{"compound": "rhombohedral GeSiCSn", "space_group": "#160", "system": "+2% uniaxial strain along [0001]", "method": "rSCAN", "D(E) averaged from about 0.2 eV below to about 0.2 eV above E_F [states/eV per atom]": 0.033}
{"compound": "orthorhombic AgAlTe₂", "space_group": "#38", "system": "at 0.5 GPa", "method": "DFT (LDA)", "D(E) averaged from about 0.2 eV below to about 0.2 eV above E_F [states/eV per atom]": 0.233, "average v_F [10⁵ m/s]": 9.394}
{"compound": "SrAg4PSb", "space_group": "R3m", "system": "-1% biaxial strain in the (0001) plane", "method": "DFT-PBEsol", "D(E) averaged from about 0.2 eV below to about 0.2 eV above E_F [states/eV per atom]": 0.175, "E_strained − E_unstrained [meV/atom]": 2.325, "mean biaxial stress (tension positive) [GPa]": -1.758}
{"compound": "rhombohedral BiFeO₃", "space_group": "#161", "method": "DFT (r2SCAN)", "remark": "not the ground state", "D(E) averaged from about 0.2 eV below to about 0.2 eV above E_F [states/eV per atom]": 0.299, "degree of spin polarisation around E_F [%]": -27.62, "max. atomic spin moment m_s [μB]": 4.004, "experiment": "ordered moment 3.75 μB (R3c, for Fe)"}